Computed values

Task: estimate the r2SCAN result for a H interstitial (Hᵢ) in Fe₆GaGe (space group No. 225).
Answer: H–host binding energy for a single guest atom 0.01 eV, volume change on inserting one H atom 1.6 Å3, ΔM_tot of the cell on adding one H atom 0.43 μ_B and drop in the cell's total magnetization with one H atom added -0.43 μ_B

Q: What does r2SCAN give for a H interstitial (Hᵢ) in D03 TbMg₃ (remark: 4f moments left out)?
A: The H–host binding energy for a single guest atom is 0.21 eV, the volume change on inserting one H atom is 0.8 Å3 and the ΔM_tot of the cell on adding one H atom is 0.00 μ_B.